Calculated properties

We ran LAK on r2SCAN geometries on an O atom (bonded to 3 In and 1 Zn; 3.50 Å from the defect) at an O vacancy (charge 0; the missing O was bonded to 2 In and 2 Ga; nearest metals In at 1.9 Å, Ga at 2.1 Å, Ga at 2.2 Å, In at 2.4 Å and Zn at 2.9 Å) in amorphous mixed oxide of indium, gallium and zinc in the atomic proportions 2:1:2 (remark: such values missed their lab check; a learned potential made the glass; it may ionize in a larger cell) and found that its quadrupole coupling C_Q of ¹⁷O is -3.38 MHz.
We ran r2SCAN on an O atom (bonded to 2 In and 2 Zn at 1.92 to 2.40 Å) in amorphous mixed oxide of indium, gallium and zinc in the atomic proportions 5:1:6 (melt-quench model no. 7, without defects) (remark: such values missed their lab check; a learned potential made the glass) and found that its quadrupole coupling C_Q of ¹⁷O is 4.71 MHz and its field-gradient asymmetry η is 0.37.
We ran HSE06 on r2SCAN geometries on an O atom (bonded to 3 Ga at 1.84 to 1.99 Å) (the higher in coupling of 2 such) in amorphous Ga-Zn oxide (Ga:Zn = 5:1) (defect-free, quenched sample 5) (remark: such values missed their lab check; a learned potential made the glass; the sign means little, as η is near 1) and found that its quadrupole coupling C_Q of ¹⁷O is 4.35 MHz.
We ran LAK on r2SCAN geometries on an O atom (bonded to 1 In and 2 Ga; 3.00 Å from the defect) at interstitial H (charge -1; as H on metal; nearest metals Ga at 1.7 Å, In at 1.9 Å, Ga at 2.9 Å, Ga at 3.0 Å and In at 3.5 Å) in amorphous In-Ga mixed oxide with a molar In-to-Ga ratio of 1:1 (remark: such values missed their lab check; a learned potential made the glass; usually not the lowest form at this charge) and found that its quadrupole coupling C_Q of ¹⁷O is 4.85 MHz.